Calculated properties

Calculations on an O vacancy with added 2 H near the interface of SiO2 on the polar faces of 4H-SiC (3.1 Å into the a-SiO₂ from interface 1, (0001) Si face of 4H-SiC in contact with SiO₂) with HISS (remark: one site in one model; shallow levels aren't counted; its depth differs with its charge) yield a stable charge with the Fermi level at the VBM of 4H-SiC of 2 e and a stable charge with the Fermi level at the CBM of 4H-SiC of 0.00 e.